First-principles data

We ran r²SCAN-D4/SMD//B3LYP-D4 on the aqueous cleavage of the Si-C bond of Si(OH)-CH2 at a corner of the cage Si4(CH2)6, whose other corners bear H (a cluster model of SiC) by acid hydrolysis with H3O⁺ (adduct-free direct alternative to the lowest reaction path identified, at 1 M etchant with 3 more explicit waters) (remark: this method missed its lab check; probably too high, as the hydronium must stay beside the bond) and found that its Gibbs free energy of activation ΔG‡ at 25 °C for the greatest climb from the reactants or any previously reached minimum is 156.1 kJ/mol. We ran PBE0-D3(BJ)/SMD//B3LYP-D4 on the aqueous cleavage of the Si-O bond of SiF3-OSi(OH)3 (a cluster model of SiO2) by F⁻ (1 further explicit water, etchant at 1 mol/L, associative path) (remark: this method missed its lab check; with so few waters the barrier may be far off) and found that its Gibbs free energy of activation ΔG‡ at 25 °C for the greatest climb from the reactants or any previously reached minimum is 71.7 kJ/mol and its log10 of the Eyring rate constant per bond (s⁻¹) at 25 °C and 1 M etchant is 0.2. When the nucleophilic cleavage by F⁻ of the Si–N bond in the SiF3-N(SiH3)2 cluster model of Si3N4 in aqueous media (6 additional explicit H₂O, etchant at 1 mol L⁻¹, associative reaction path) is calculated with PBE0-D3(BJ)/SMD//B3LYP-D4 (remark: this method missed its lab check; ωB97M-V's Si-N barriers are far below those from measured etch rates), the Gibbs free energy of activation ΔG‡ at 25 °C for the greatest climb from the reactants or any previously reached minimum is 41.7 kJ/mol and the log10 of the Eyring rate constant per bond (s⁻¹) at 25 °C and 1 M etchant is 5.5. When aqueous acid attack by H3O⁺ on cluster-modeled WO3 (WO2(OH)-OWO2OH) with hydrolytic W-O bond rupture (6 additional explicit water molecules, 1 M etchant, hydrolysis) is calculated with r²SCAN-D4/SMD//B3LYP-D4 (remark: this method missed its lab check; the metal has fewer neighbors than in many solids, so may react far more easily than its film; the metal may hold too few waters; ωB97M-V's barriers on metals are below measured ones; forms with a further bridge, which can be much lower, were left out), the Gibbs free energy of activation ΔG‡ at 25 °C for the greatest climb from the reactants or any previously reached minimum is 54.4 kJ/mol and the log10 of the Eyring rate constant per bond (s⁻¹) at 25 °C and 1 M etchant is 3.3. When the aqueous oxidation of the Ge-Si bond of GeH(SiH3)(OH)-SiH3 (a cluster model of SiGe) by peracetic acid with HF (3 further explicit waters, etchant at 1 mol/L, its parts already together, multistep oxidation) is calculated with r²SCAN-D4/SMD//B3LYP-D4 (remark: this method missed its lab check; ωB97M-V's barriers for Ge and SiGe are far above those from measured etch rates), the Gibbs free energy of activation ΔG‡ at 25 °C for the greatest climb from the reactants or any previously reached minimum is 54.7 kJ/mol and the decadic logarithm of the Eyring–Polanyi rate per bond in s⁻¹ at 25 °C with the pre-formed etchant complex at 1 mol dm⁻³ is 3.2. We ran r²SCAN-D4/SMD//B3LYP-D4 on the NH3-facilitated splitting of the Si–N linkage of Si(NH2)F2-N(SiH3)2 (a molecular model of silicon nitride) by water in aqueous media (with 3 extra explicit water molecules and 1 M etchant, via an associative route other than the lowest route identified) (remark: this method missed its lab check; ωB97M-V's Si-N barriers are far below those from measured etch rates) and found that its Gibbs free energy of activation ΔG‡ at 25 °C for the greatest climb from the reactants or any previously reached minimum is 37.2 kJ/mol. We ran ωB97M-V/SMD//B3LYP-D4 on aqueous Ge-Si scission with F⁻ as the etching species (GeH2(SiH3)-SiH3 cluster for SiGe) (adduct-free direct alternative to the lowest reaction path identified, at 1 M etchant with 4 more explicit waters) (remark: this method missed its lab check; rough, as a constrained structure stands in for a saddle; ωB97M-V's barriers for Ge and SiGe are far above those from measured etch rates) and found that its Gibbs free energy of activation ΔG‡ at 25 °C for the greatest climb from the reactants or any previously reached minimum is 177.0 kJ/mol. We ran LC-ωPBE-D3(BJ)/SMD//B3LYP-D4 on the cleavage of the Ge–Si bond by aqueous HF2⁻ in the Ge(SiH3)(OH)2-SiH3 cluster model of SiGe (6 additional explicit H₂O, etchant at 1 mol L⁻¹, associative reaction path) (remark: this method missed its lab check; ωB97M-V's barriers for Ge and SiGe are far above those from measured etch rates) and found that its Gibbs free energy of activation ΔG‡ at 25 °C for the greatest climb from the reactants or any previously reached minimum is 148.2 kJ/mol and its log10 of the Eyring rate constant per bond (s⁻¹) at 25 °C and 1 M etchant is -13.2. We ran LC-ωPBE-D3(BJ)/SMD//B3LYP-D4 on the combined attack of HF and H3O⁺ on an Y(OH)2(H2O)-OY(OH)2(H2O) cluster representing Y2O3 with Y–O bond rupture in aqueous medium (3 additional explicit water molecules, 1 M pre-associated etchant, alternative to the lowest pathway found, incoming group binds to the metal first) (remark: this method missed its lab check; the metal has fewer neighbors than in many solids, so may react far more easily than its film; the metal may hold too few waters; ωB97M-V's barriers on metals are below measured ones; forms with a further bridge, which can be much lower, were left out) and found that its Gibbs free energy of activation ΔG‡ at 25 °C for the greatest climb from the reactants or any previously reached minimum is 42.3 kJ/mol. When the aqueous cleavage of the Si-N bond of SiF3-NHSiF3 (a cluster model of silicon nitride) by HF (3 further explicit waters, etchant at 1 mol/L, an alternative to the lowest path found, associative path) is calculated with ωB97M-V/SMD//B3LYP-D4 (remark: this method missed its lab check; ωB97M-V's Si-N barriers are far below those from measured etch rates), the Gibbs free energy of activation ΔG‡ at 25 °C for the greatest climb from the reactants or any previously reached minimum is 33.5 kJ/mol. When aqueous Ge-O scission with HF as the etching species (Ge(OH)-OGeOH cluster for GeO) (with 3 extra explicit water molecules and 1 M etchant, via an associative route other than the lowest route identified) is calculated with LC-ωPBE-D3(BJ)/SMD//B3LYP-D4 (remark: this method missed its lab check; rough, as a constrained structure stands in for a saddle), the Gibbs free energy of activation ΔG‡ at 25 °C for the greatest climb from the reactants or any previously reached minimum is 26.3 kJ/mol. We ran ωB97M-V/C-PCM//B3LYP-D4 on aqueous-phase Si–O bond cleavage by H2O in a Si(CH3)2F-OSiH3 cluster model of low-k organosilicate glass (3 additional explicit water molecules, pure water, associative pathway, not the lowest one found) (remark: this method missed its lab check) and found that its Gibbs free energy of activation ΔG‡ at 25 °C for the greatest climb from the reactants or any previously reached minimum is 116.6 kJ/mol. When the aqueous cleavage of the Si-O bond of Si(OH)3-OPO(OH)2 (a cluster model of phosphosilicate glass) by HF with HCl (3 further explicit waters, etchant at 1 mol/L, its parts already together, associative path) is calculated with r²SCAN-D4/SMD//B3LYP-D4 (remark: this method missed its lab check), the Gibbs free energy of activation ΔG‡ at 25 °C for the greatest climb from the reactants or any previously reached minimum is 39.1 kJ/mol and the decadic logarithm of the Eyring–Polanyi rate per bond in s⁻¹ at 25 °C with the pre-formed etchant complex at 1 mol dm⁻³ is 5.9. We ran PBE0-D3(BJ)/SMD//B3LYP-D4 on the Ge(OH)2F-SiH3 + CH3C(O)OOH reaction in water (Ge-Si bond oxidation, cluster model of SiGe) (3 more waters included explicitly, 1 mol dm⁻³ etchant, oxidation proceeds stepwise) (remark: this method missed its lab check; ωB97M-V's barriers for Ge and SiGe are far above those from measured etch rates) and found that its Gibbs free energy of activation ΔG‡ at 25 °C for the greatest climb from the reactants or any previously reached minimum is 60.1 kJ/mol and its log10 of the Eyring rate constant per bond (s⁻¹) at 25 °C and 1 M etchant is 2.3. When aqueous-phase rupture of the Ge–O linkage in Ge(OH)F2-OSiH3, a cluster mimicking the oxide on SiGe, by HF in the presence of H3O⁺ (1 M pre-complexed etchant, +3 explicit H2O, associative route) is calculated with ωB97M-V/C-PCM//B3LYP-D4 (remark: this method missed its lab check), the Gibbs free energy of activation ΔG‡ at 25 °C for the greatest climb from the reactants or any previously reached minimum is 36.7 kJ/mol and the decadic logarithm of the Eyring–Polanyi rate per bond in s⁻¹ at 25 °C with the pre-formed etchant complex at 1 mol dm⁻³ is 6.4. When the aqueous cleavage of the Si-Si bond of SiF3-SiH2CH3 (a cluster model of carbon-doped silicon) by HF (3 further explicit waters, etchant at 1 mol/L, associative path) is calculated with r²SCAN-D4/SMD//B3LYP-D4 (remark: this method missed its lab check), the Gibbs free energy of activation ΔG‡ at 25 °C for the greatest climb from the reactants or any previously reached minimum is 102.7 kJ/mol and the log10 of the Eyring rate constant per bond (s⁻¹) at 25 °C and 1 M etchant is -5.2. When the aqueous cleavage of the Si-O bond of Si(NH2)2(OH)-OSiH3 (a cluster model of silicon oxynitride) by HO2⁻ (keeping its O-O bond) (with 3 extra explicit water molecules and 1 M etchant, via an associative route other than the lowest route identified) is calculated with LC-ωPBE-D3(BJ)/SMD//B3LYP-D4 (remark: this method missed its lab check), the Gibbs free energy of activation ΔG‡ at 25 °C for the greatest climb from the reactants or any previously reached minimum is 66.0 kJ/mol. When acid hydrolysis of the Si–O bond in the low-k organosilicate cluster model Si(CH3)F2-OSiH3 by aqueous H3O⁺ (3 additional explicit water molecules, 1 M etchant, associative mechanism, second alternative to the lowest pathway found) is calculated with ωB97M-V/SMD//B3LYP-D4 (remark: this method missed its lab check; probably too high, as the hydronium must stay beside the bond), the Gibbs free energy of activation ΔG‡ at 25 °C for the greatest climb from the reactants or any previously reached minimum is 100.4 kJ/mol. When the aqueous oxidation of the Si-C bond in Si(OH)2F-CH2SiH3, a cluster model of SiC or SiCO, by H2O2 with F⁻ (3 extra explicit H2O, preassociated etchant at 1 mol/L, multistep oxidation) is calculated with LC-ωPBE-D3(BJ)/SMD//B3LYP-D4 (remark: this method missed its lab check), the Gibbs free energy of activation ΔG‡ at 25 °C for the greatest climb from the reactants or any previously reached minimum is 167.1 kJ/mol and the decadic logarithm of the Eyring–Polanyi rate per bond in s⁻¹ at 25 °C with the pre-formed etchant complex at 1 mol dm⁻³ is -16.5. When hydrolytic cleavage of the silicon–nitrogen bond of the SiCN model compound Si(CH3)3-NHSiH3 facilitated by aqueous NH3 (adduct-free direct alternative to the lowest reaction path identified, at 1 M etchant with 3 more explicit waters) is calculated with LC-ωPBE-D3(BJ)/SMD//B3LYP-D4 (remark: this method missed its lab check; ωB97M-V's Si-N barriers are far below those from measured etch rates), the Gibbs free energy of activation ΔG‡ at 25 °C for the greatest climb from the reactants or any previously reached minimum is 118.6 kJ/mol. We ran ωB97M-V/SMD//B3LYP-D4 on aqueous Ga-O scission with F⁻ as the etching species (GaCl2(H2O)-OGa(OH)2(H2O) cluster for Ga2O3) (pathway with the entering group first bound to the metal, at 1 M etchant with 3 more explicit waters) (remark: this method missed its lab check; the metal has fewer neighbors than in many solids, so may react far more easily than its film; the metal may hold too few waters; ωB97M-V's barriers on metals are below measured ones; forms with a further bridge, which can be much lower, were left out) and found that its Gibbs free energy of activation ΔG‡ at 25 °C for the greatest climb from the reactants or any previously reached minimum is 25.4 kJ/mol and its log10 of the Eyring rate constant per bond (s⁻¹) at 25 °C and 1 M etchant is 8.3. When the aqueous cleavage of the Si-O bond of Si(CH3)(OH)2-OH (a cluster model of a low-k organosilicate) by water (helped by H3PO4) (3 further explicit waters, etchant at 1 mol/L, an alternative to the lowest path found, direct path with no adduct) is calculated with ωB97M-V/C-PCM//B3LYP-D4 (remark: this method missed its lab check), the Gibbs free energy of activation ΔG‡ at 25 °C for the greatest climb from the reactants or any previously reached minimum is 90.3 kJ/mol. We ran ωB97M-V/SMD//B3LYP-D4 on aqueous Si-Ge scission with F⁻ as the etching species (SiF3-Ge(SiH3)3 cluster for SiGe) (3 additional explicit H₂O, etchant at 1 mol L⁻¹, associative reaction path) (remark: this method missed its lab check; rough, as its top isn't a saddle; ωB97M-V's barriers for Ge and SiGe are far above those from measured etch rates) and found that its Gibbs free energy of activation ΔG‡ at 25 °C for the greatest climb from the reactants or any previously reached minimum is 26.3 kJ/mol, its log10 of the Eyring rate constant per bond (s⁻¹) at 25 °C and 1 M etchant is 8.2 and its log_10 of the per-bond second-order Eyring rate constant (M⁻¹ s⁻¹) at 25 °C in the dilute limit is 8.2. When the aqueous cleavage of the In-O bond of In(OH)2(H2O)-OIn(OH)2(H2O) (a cluster model of In2O3) by HF2⁻ with NH4⁺ (3 further explicit waters, etchant at 1 mol/L, its parts already together, a path on which the metal first binds the new group) is calculated with LC-ωPBE-D3(BJ)/SMD//B3LYP-D4 (remark: this method missed its lab check; the metal has fewer neighbors than in many solids, so may react far more easily than its film; the metal may hold too few waters; ωB97M-V's barriers on metals are below measured ones; forms with a further bridge, which can be much lower, were left out), the effective activation Gibbs energy at 25 °C (maximum rise above the lowest preceding minimum, reactants and off-path minima included) is 54.9 kJ/mol and the decadic logarithm of the Eyring–Polanyi rate per bond in s⁻¹ at 25 °C with the pre-formed etchant complex at 1 mol dm⁻³ is 3.2. We ran ωB97M-V/C-PCM//B3LYP-D4 on the aqueous cleavage of the Al-N bond of AlCl2(H2O)-NHAl(OH)2(H2O) (a cluster model of AlN) by OH⁻ (3 further explicit waters, etchant at 1 mol/L, hydrolysis) (remark: this method missed its lab check; the metal has fewer neighbors than in many solids, so may react far more easily than its film; the metal may hold too few waters; ωB97M-V's barriers on metals are below measured ones; forms with a further bridge, which can be much lower, were left out) and found that its Gibbs free energy of activation ΔG‡ at 25 °C for the greatest climb from the reactants or any previously reached minimum is 29.6 kJ/mol and its log10 of the Eyring rate constant per bond (s⁻¹) at 25 °C and 1 M etchant is 7.6. We ran ωB97M-V/SMD//B3LYP-D4 on the aqueous cleavage of the In-O bond of In(OH)2(H2O)-OGa(OH)2(H2O) (a cluster model of an oxide of In, Ga, Zn or Sn, such as IGZO or ITO) by H3PO4 (3 further explicit waters, etchant at 1 mol/L, an alternative to the lowest path found, a path on which the metal first binds the new group) (remark: this method missed its lab check; the metal has fewer neighbors than in many solids, so may react far more easily than its film; the metal may hold too few waters; ωB97M-V's barriers on metals are below measured ones; forms with a further bridge, which can be much lower, were left out) and found that its Gibbs free energy of activation ΔG‡ at 25 °C for the greatest climb from the reactants or any previously reached minimum is 43.6 kJ/mol. We ran ωB97M-V/SMD//B3LYP-D4 on the aqueous cleavage of the Si-O bond of Si(CH=CH2)(CH3)2-OSiH3 (a cluster model of a silylated oxide or low-k film) by water (helped by H3PO4) (3 further explicit waters, etchant at 1 mol/L, an alternative to the lowest path found, direct path with no adduct) (remark: this method missed its lab check) and found that its Gibbs free energy of activation ΔG‡ at 25 °C for the greatest climb from the reactants or any previously reached minimum is 103.7 kJ/mol. When H2O2/HCl oxidation of the Ge-H bond in the SiGe cluster model Ge(SiH3)3-H, in water (3 extra waters included explicitly, relative to the preassociated etchant at 1 M, single-step oxidation path) is calculated with r²SCAN-D4/SMD//B3LYP-D4 (remark: this method missed its lab check; ωB97M-V's barriers for Ge and SiGe are far above those from measured etch rates), the Gibbs free energy of activation ΔG‡ at 25 °C for the greatest climb from the reactants or any previously reached minimum is 75.3 kJ/mol and the decadic logarithm of the Eyring–Polanyi rate per bond in s⁻¹ at 25 °C with the pre-formed etchant complex at 1 mol dm⁻³ is -0.4. When aqueous Al-N scission with H3PO4 as the etching species (AlCl2(H2O)-NH2 cluster for AlN) (pathway with the entering group first bound to the metal, at 1 M etchant with 3 more explicit waters) is calculated with r²SCAN-D4/SMD//B3LYP-D4 (remark: this method missed its lab check; the metal has fewer neighbors than in many solids, so may react far more easily than its film; the metal may hold too few waters; ωB97M-V's barriers on metals are below measured ones), the Gibbs free energy of activation ΔG‡ at 25 °C for the greatest climb from the reactants or any previously reached minimum is 63.5 kJ/mol and the log10 of the Eyring rate constant per bond (s⁻¹) at 25 °C and 1 M etchant is 1.7. We ran ωB97M-V/C-PCM//B3LYP-D4 on the aqueous oxidation of the Ge-Ge bond of Ge(OGeH3)2(GeH3)-GeH3 (a cluster model of germanium under its native oxide) by HO2⁻ (3 more waters included explicitly, 1 mol dm⁻³ etchant, oxidation proceeds stepwise) (remark: this method missed its lab check; ωB97M-V's barriers for Ge and SiGe are far above those from measured etch rates) and found that its Gibbs free energy of activation ΔG‡ at 25 °C for the greatest climb from the reactants or any previously reached minimum is 58.5 kJ/mol and its log10 of the Eyring rate constant per bond (s⁻¹) at 25 °C and 1 M etchant is 2.5. When the reaction in water of the H2PO4⁻ anion with the silicon nitride model compound Si(NH2)(OH)2-N(SiH3)2 to break the Si–N bond (3 additional explicit H₂O, etchant at 1 mol L⁻¹, associative reaction path) is calculated with PBE0-D3(BJ)/SMD//B3LYP-D4 (remark: this method missed its lab check; probably overstates the barrier, as another protonated group would leave first; ωB97M-V's Si-N barriers are far below those from measured etch rates), the Gibbs free energy of activation ΔG‡ at 25 °C for the greatest climb from the reactants or any previously reached minimum is 36.5 kJ/mol and the log10 of the Eyring rate constant per bond (s⁻¹) at 25 °C and 1 M etchant is 6.4. We ran r²SCAN-D4/SMD//B3LYP-D4 on the oxidative attack of H2O2 together with NH3 on the Si–Si bond of the silicon model cluster Si(SiH3)3-SiH3 in water (3 extra explicit H2O, preassociated etchant at 1 mol/L, multistep oxidation) (remark: this method missed its lab check) and found that its Gibbs free energy of activation ΔG‡ at 25 °C for the greatest climb from the reactants or any previously reached minimum is 59.4 kJ/mol and its decadic logarithm of the Eyring–Polanyi rate per bond in s⁻¹ at 25 °C with the pre-formed etchant complex at 1 mol dm⁻³ is 2.4.